Q: What does MACE-MPA-0 (machine-learned potential) give for Ni2Te (space group P63/mmc)?
A: The heat of formation is 0.01 eV atom⁻¹.

Task: estimate the PET-OMAD-S (machine-learned potential) result for SnPb5S2Te4 (space group Cm).
Answer: heat of formation -0.39 eV atom⁻¹

Task: estimate the HSE06+D3(BJ) result for MgVI4 (space group R-3m).
Answer: heat of formation -1.45 eV atom⁻¹

Task: estimate the r2SCAN result for Co5Ir (space group C2/m) (remark: doubtful).
Answer: heat of formation 0.01 eV atom⁻¹

Q: What does HSE06 give for ordered Ge0.25Si0.75O2 (space group P-4)?
A: The heat of formation is -2.61 eV atom⁻¹.

Q: What does PET-OMat-S (machine-learned potential) give for Cd2GaPN4 (space group Pmn2_1)?
A: The heat of formation is -0.20 eV atom⁻¹.

Task: estimate the PBEsol result for Zr2NiZn (space group P4/mmm).
Answer: heat of formation -0.31 eV atom⁻¹

Q: What does HSE06 give for MgTeSe4 (space group P2/c)?
A: The heat of formation is -0.25 eV atom⁻¹.

Task: estimate the r2SCAN result for V2CrFe (space group Fm-3m).
Answer: heat of formation -0.02 eV atom⁻¹

Q: What does LDA give for GaGe (space group Cmc21)?
A: The heat of formation is 0.07 eV atom⁻¹.

Q: What does LDA give for In3Ga3NPSb4 (space group Pmm2) (remark: doubtful: it includes the strain energy of another functional's geometry)?
A: The heat of formation is -0.03 eV atom⁻¹.

Q: What does RPA@r²SCAN give for InGaO3 (space group Cmc2_1)?
A: The heat of formation is -1.93 eV atom⁻¹.